Calculated properties

substitutional N at the O site in a-InGaZnO with In:Ga:Zn = 2:2:1 | DD-PBE0 (remark: a learned potential made the glass; not checked against measurements, and a related check on crystals missed; a single hole may be bound too weakly) | standard deviation over sites of the effective correlation energy U 0.63 eV
N_O in low-density a-InGaZnO4 (5.24 g/cm³) | HISS (remark: a learned potential made the glass; not checked against measurements, and a related check on crystals missed; a single hole may be bound too weakly) | standard deviation over sites of the effective correlation energy U 0.68 eV